The (110) surface of Ti2WRh (space group P4/mmm) (6.6 Å film) was studied in HSE03, where its calculated band gap equals 0.00 eV.
Within HSE06+D3(BJ), monoclinic BiPTe3 (space group No. 12) is found to have a calculated band gap of 0.58 eV.